Calculated properties

With transition-state theory on optB88-vdW//r2SCAN+rVV10 (no better than guessing on published processes), we obtain for the initial uptake of tris(acetylacetonato)ruthenium with no inhibitor on Ru(0001) (clean) vs. a-TiO2 (4.1 OH nm⁻²) (precursor supplied at 10 Pa) (remark: r2SCAN+rVV10 missed its lab check on sticking probabilities; first steps on ideal surfaces, not a film's selectivity; one patch of a glass that a learned potential made; the limits are for a further step that takes 1 s or no time; this approach missed its lab check on selectivity; uptake on Ru(0001) may be too high; uptake on TiO2 may be too high) a lower bound on the uptake rate on Ru(0001) relative to that on TiO2 at 150 °C, as log10 of 0.0 and an upper limit of the log10 uptake-rate ratio Ru(0001)/TiO2 at 150 °C of 3.6.